[r²SCAN] Ba6Ga2O [#14]: theoretical density = 4.67 g/cc, E_hull (compound itself excluded from the hull) = 21 meV/atom, cohesive energy of the solid = 3.13 eV per atom, electronic density of states at the Fermi level N(E_F) = 0.76 per eV per atom
[r2SCAN+rVV10] BaCl2O8 [#70]: theoretical density = 3.75 g/cc, E_hull (compound itself excluded from the hull) = 57 meV/atom, cohesive energy of the solid = 3.33 eV per atom; vs experimental value: BaCl2O8 (hexagonal): density = 3.681 g/cm³ (298 K)
[r²SCAN] CaO3Si [#61]: theoretical density = 3.06 g/cc, E_hull (compound itself excluded from the hull) = 42 meV/atom, cohesive energy of the solid = 6.29 eV per atom; vs experimental value: CaO3Si (wollastonite 1A, P-1): density = 2.9 g/cm³ (X-ray density)
[r2SCAN+rVV10] Ag2CsTe3 [#11]: theoretical density = 6.01 g/cc, E_hull (compound itself excluded from the hull) = 50 meV/atom, cohesive energy of the solid = 2.84 eV per atom, electronic density of states at the Fermi level N(E_F) = 0.40 per eV per atom